Simulation summary

We ran PET-OMat-S (machine-learned potential) on the (10-10) surface of SnGe3 (P-3m1) (7.2 Å film, hydrogen-capped) and found that its excess energy per unit surface area vs. the bulk and free H2 molecules is 0.236 J m-2.